First-principles data

Crystal & Symmetry & Case & Theory & Remark & Result \\
\hline
wurtzite GaN & P63mc & As on Ga's site, net spin 0 μB at charge +2 and 1 μB at charge +1 & r²SCAN & one charge is never the lowest (negative U); this method missed its lab check & (2+/+) charge transition level above the VBM 2.26 eV; (2+/+) charge transition level below the CBM 0.10 eV \\
amorphous InGaZnO$_{4}$ cooled from the melt at 270 K/ps & - & Ga atom (bonded to 4 O; 3.14 Å from the defect) at interstitial H (charge -1; as H on metal; nearest metals In at 1.8 Å, In at 2.8 Å, Zn at 3.1 Å, Ga at 3.1 Å and Zn at 3.3 Å) & HSE06 on r2SCAN geometries & such values missed their lab check; a learned potential made the glass; usually not the lowest form at this charge & C_Q(⁷¹Ga) -15.8 MHz \\
the gas-phase ion-pair formation e⁻ + SnMe2I → SnMe2⁺ + I⁻ + e⁻ & - & - & r2SCAN-D4//ωB97X-D3(BJ) & not checked against measurements & thermochemical onset at 0 K 6.57 eV \\
Ru(TMM)(CO)$_{3}$/O$_{2}$ thermal ALD of Ru on Ru(0001) with an added H$_{2}$ step after each O$_{2}$ pulse & - & doses: 10 Pa for 2 s then 100 Pa for 10 s then 100 Pa for 10 s, with 5 s purges, tmm: trimethylenemethane & a mean-field microkinetic model on RPBE//rev-vdW-DF2 (worse than guessing on published processes) & this model missed its lab check; the model has no sink for the precursor's carbon, so any that stays limits growth; no growth of Ru, with solid RuO2 favoured; that may be false, as this functional puts deposition too far uphill & net Ru growth per cycle at 100 °C 0.00 atoms/nm² \\
organosilicate glass (SiCOH) with two methyl groups to three Si (modelled as Si27C18O45H54) & - & one Kr atom, at one cell's bottleneck, centred 1.54 Å from the nearest atom of the undisturbed glass, closest contact Kr to H 2.74 Å & r2SCAN+rVV10 & the glass is a bond-switching model & hop length 8.3 Å; maximum host-atom displacement between the endpoints of the migration step 2.1 Å; ΔE‡ for that one hop from the shallower to the deeper site (coarser settings) 0.83 eV; activation energy for that single hop out of the deeper well (coarser computational settings) 0.91 eV \\
gaseous HfMeF2 & - & name: difluoro(methyl)hafnium & ωB97X-D3(BJ) & - & Hirshfeld charge q(Hf) 0.77 e; Hirshfeld charge on the CH₃ ligand -0.20 e; Hirshfeld charge per F atom -0.29 e; Hirshfeld spin population on the Hf atom 0.94; Hirshfeld spin population on the methyl ligand 0.04; Hirshfeld spin population on each F atom 0.01 \\
alpha-quartz SiO2 & P3221 & N on O's site next to interstitial F, in its lowest form at each charge & r²SCAN & not checked against measurements & charge-state +1 relaxation volume, Fermi level pinned to the valence band edge 9.0 Å^3; V$_{rel}$ (q = +1, E$_{F}$ = CBM) 23.9 Å^3 \\
Si(100)-(2×1), with one Cl on each dimer atom & - & reaction SiH3Me → SiH2Me* + H* (opening one of the surface's Si-Si bonds; SiH3Me = methylsilane), 1.18 nm² cell & ωB97M-V//r2SCAN+rVV10 & r2SCAN+rVV10 missed its lab check on barriers; a higher saddle may lie on the way & activation energy E$_{a}$ referenced to the adsorbed state 2.33 eV; ΔE$_{TS}$ (vs. separated reactants) 2.11 eV \\
reaction HF + Sn(OH)$_{3}$(OSn(OH)$_{3}$) → SnF(OH)$_{3}$ + Sn(OH)$_{4}$ in aqueous solution & - & undissociated molecules at 1 mol/L in pure water, no explicit solvent & LC-ωPBE-D3(BJ)/SMD//B3LYP-D4 & checked against only a few measurements; the continuum hydrates HF too weakly & reaction free energy at 25 °C -36.9 kJ/mol \\
solid B3N3H3Br3 (SMILES BrB1NB(Br)NB(Br)N1) & - & molecular crystal, space group Pnma, 4 formula units per primitive cell & rev-vdW-DF2 & this method missed its lab check on differences between like compounds; probably too high, as the crystal has no thermal expansion or disorder & entropy of sublimation at 298 K and 1 bar 186 J/(mol K) \\
TiSi$_{2}$O$_{6}$ with an amorphous structure & - & reaction Ti-O + H2O → Ti-OH + H-O of one molecule with one Ti-O bond, at one 1.8 Å bond picked as typical, with the attacked Ti bonded to 5 O, and the leaving O to 1 Si and 1 Ti at an angle of 123° to the bond & r2SCAN on r2SCAN+rVV10 geometries & not checked against measurements; a learned potential made the glass; other bonds change too; the search is unsure in glasses with a metal & pre-reaction complex (PRC) formation energy from the free gas molecule and the empty glass host -0.53 eV \\
bond scission of adsorbed CCHC(C)O that gives CCC(C)O* and H* on molybdenum (321) & - & - & RPBE//rev-vdW-DF2 & not checked against measurements & reaction energy relative to isolated adsorbed species, without coadsorbate interactions 0.04 eV \\
gas-phase DEA reaction AuBr$_{3}$ + e⁻ → AuBr$_{2}$⁻ + Br & - & - & PBE0-D3(BJ)//ωB97X-D3(BJ) & not checked against measurements & thermochemical onset at 0 K -3.20 eV \\
gaseous Ni(C13H14) (C13H14 has SMILES c1c[cH-]c(CCCc2ccc[cH-]2)c1) & - & from the crystal with space group P21/c, 4 formula units per primitive cell & rev-vdW-DF2 & - & μ 0.73 D; average length of the Ni–C bonds 2.162 Å \\
β-Si3N4(0001) with 6.0 OH and 6.0 NH per nm² & - & reaction Ru(chd)(CO)3 → Ru(chd)(CO)2* + CO (Ru(chd)(CO)3 = tricarbonyl(1,3-cyclohexadiene)ruthenium), 1.50 nm² cell, gas at 10 Pa & transition-state theory on r2SCAN+rVV10 & this method missed its lab check on sticking probabilities; the slab has a lower form & Arrhenius parameter E$_{a}$ for the rate constant from the adsorbed state at 250 °C 1.52 eV; base-10 logarithm of the Arrhenius A factor for reaction from the adsorbed precursor state in s⁻¹ at 250 °C 13.2; lg(k/s⁻¹) for the reaction starting from the adsorbed state, 250 °C -1.4; log10 of the reverse rate constant in s⁻¹ at 250 °C 10.6; log10 of the reactive sticking coefficient at 250 °C -13.9 \\
the aqueous conversion of [La(HO2)2(H2O)5]⁺ (distorted tricapped trigonal prismatic, singlet, ligand bound by 2 O and 2 OH, protonated at coordinated O ×2) to [La(HO2)2(H2O)6]⁺ (capped square antiprismatic, singlet, ligand bound by 2 O and 1 OH, protonated at O and coordinated O) & - & balanced by liquid water; ligand, in any protonation state: peroxide & LC-ωPBE-D3(BJ)/SMD//B3LYP-D4 with no outer waters & not checked against measurements & standard free energy change ΔG° at 25 °C 22.2 kJ/mol \\
*SiCl₂CH₂CHCH₂ → *SiClCH₂CHCH₂ + *Cl on CoSi₂(111) (Si-terminated) & - & - & rev-vdW-DF2 & not checked against measurements & reaction energy relative to isolated adsorbed species, without coadsorbate interactions 0.20 eV \\
atomic N on the Si-terminated MnP-type RhSi(011) surface & - & axes b < a < c, 1.3 N atoms/nm², most stable site & rev-vdW-DF2 & this method missed its lab check on pure metals & E$_{ads}$(N) vs. NH$_{3}$(g) − 3/2 H$_{2}$(g) (exothermic if < 0) 1.48 eV \\
6-layer MoSe$_{2}$ with AbA BcB CaC AbA BcB CaC stacking & - & sites lettered from the bottom, anions in capitals & rev-vdW-DF2 & not checked against measurements & interplanar spacing across the van der Waals gap between layers 1 and 2 from the bottom 3.153 Å; interplanar spacing across the van der Waals gap between layers 2 and 3 from the bottom 3.155 Å; interplanar spacing across the van der Waals gap between layers 3 and 4 from the bottom 3.156 Å; interplanar spacing across the van der Waals gap between layers 4 and 5 from the bottom 3.155 Å; interplanar spacing across the van der Waals gap between layers 5 and 6 from the bottom 3.154 Å \\
bare, unpassivated amorphous Al$_{2}$O$_{3}$ & - & Al atom (in C2H6Al; bonded to 2 C, and to 2 O of the surface) of reacted AlMe3 (split into C2H6Al (on Al and O) and CH3 (on Al)), coverage 0.90 per nm² & r2SCAN+rVV10 & one small patch, and a learned potential made the glass; other products may be lower & length of the shortest aluminum–carbon bond 1.93 Å; longest Al–C bond length 2.06 Å; minimum Al–O bond distance to the substrate 1.81 Å; longest adsorbate–surface Al–O bond 1.83 Å; height h above the top non-H atom of the adsorbate-free slab 1.1 Å \\
freestanding 1T-SnSe$_{2}$ monolayer with one Ti adatom & - & - & r2SCAN+rVV10 & depends on the cell's size; the same atoms are lower as another defect; not checked against measurements & ΔH$_{f}$ for q = 0 with hcp Ti as the reservoir -0.80 eV \\
the aqueous conversion of [Y(SO4)(H2O)7]⁺ (square antiprismatic, singlet, ligand bound by 1 sulfuryl O) to [Y(SO4)(H2O)8]⁺ (tricapped trigonal prismatic, singlet, ligand bound by 1 sulfuryl O) & - & balanced by liquid water; ligand, in any protonation state: sulfate & ωB97M-V/SMD//B3LYP-D4 with no outer waters & not checked against measurements & standard free energy change ΔG° at 25 °C 11.2 kJ/mol \\
anatase TiO2 with 1 Mg for Ti and 1 O vacancy in 8 formula units & - & lowest arrangement found, stress-free, space group Cm & r2SCAN+rVV10 & not checked against measurements; the anatase cell is probably only metastable & smallest unit-cell parameter 3.725 Å; intermediate lattice parameter 3.865 Å; longest unit-cell edge 9.839 Å; formula-unit volume 35.39 Å^3; maximum atomic displacement from ideal positions 1.04 Å \\
otherwise H-covered Si0.75Ge0.25(001)-2×1 & - & reaction SiH2Cl2(g) → SiH2Cl* + Cl* (dissociative adsorption) at the two atoms of one dimer (bare Si and bare Si), 2.41 nm² cell & rev-vdW-DF2//r2SCAN+rVV10 & not checked against measurements; one random arrangement of the alloy & energy of adsorption before reaction, with negative values for bound states -0.38 eV; reaction energy relative to the separated reactants -2.21 eV \\
Si in place of one Cu atom in the top plane of the Cu(111) surface & - & - & rev-vdW-DF2 & this method missed its lab check on pure metals & Si-for-Cu substitution energy vs. solid silicon and copper -0.54 eV; ΔE$_{seg}$ (this site minus the equivalent site at 4.1 Å depth) -0.29 eV \\
2H-tungsten diselenide & P6$_{3}$/mmc & Cl–Cl defect pair (ClSe–ClSe), 2H polytype, at the measured lattice, charge 0 & r²SCAN & such values missed their lab check, which had only other elements & initial-state E$_{B}$(defective) − E$_{B}$(pristine) for W 4f, averaged over 3 atoms 1.7 Å from the defect center 0.38 eV; initial-state E$_{B}$(defective) − E$_{B}$(pristine) for Se 3d, averaged over 11 atoms 3.6 Å from the defect center 0.08 eV; initial-state E$_{B}$(defective) − E$_{B}$(pristine) for W 4f, averaged over 3 atoms 3.8 Å from the defect center 0.11 eV \\
Σ51 (117)[1-10] symmetric tilt grain boundary in CsCl-type IrAl & - & - & r²SCAN & not checked against measurements & interfacial energy of the grain boundary 1.319 J m-2; ΔV/A 0.41 Å \\
reaction Ir(C2H4)2(acac)(g) + AlH3(N(CH3)3)(g) → Ir(s) + AlH2(acac)(g) + N(CH3)3(g) + 2 C2H4(g) + 1/2 H2(g) & - & acac: acetylacetonate & CCSD(T) with measured sublimation enthalpies & - & ΔH$_{rxn}$(298 K) -1.40 eV \\
HfO$_{2}$($\bar{1}$11) (monoclinic, clean surface) & - & band of the symmetric C-H stretch of CH3 bonded to Si (3 modes per cell) at the reacting site after the step SiMe3(NMe2) → SiMe3* + NMe2*, 1.3 nm² cell & r2SCAN+rVV10 & not checked against measurements; the product may have lower forms & infrared intensity per cell for polarization perpendicular to the surface 2.1 km/mol \\
amorphous TiO$_{2}$ with 4.1 OH/nm² & - & reaction C6H6N* + H2 → aniline + H* at a full inhibitor layer of aniline (bound by aniline + OH* → C6H6N* + H2O; 2.7 per nm²), 1.46 nm² cell & r2SCAN+rVV10 & one patch of a glass that a learned potential made & Bader atomic charge of the Ti atom taking part in the reaction, at the transition state 2.24 e; Bader atomic charge of the N atom taking part in the reaction, at the transition state -1.26 e \\
gallium arsenide (GaAs) & - & F on the As site (FAs), charge +1, spin 1/2, about Cs symmetry, nucleus: Ga with 3 As at 2.40 to 2.42 Å, 4.21 Å from the atom with the most spin & r2SCAN on HSE06 geometries & this charge is never the stable one; the isotropic part lacks core polarization; in a test radical the isotropic part was over 25% off the all-electron value & gallium-69 contact hyperfine constant 45.4 MHz; ⁶⁹Ga anisotropic hyperfine parameter b (A∥ = a + 2b) 16.7 MHz \\
gaseous Co(NH2) & - & name: amidocobalt & B2GP-PLYP-D3(BJ)//ωB97X-D3(BJ) & not checked against measurements & VIE 7.28 eV; adiabatic IP 7.12 eV; vertical electron affinity 0.97 eV; adiabatic electron affinity 1.04 eV; first VDE of the corresponding monoanion 1.05 eV \\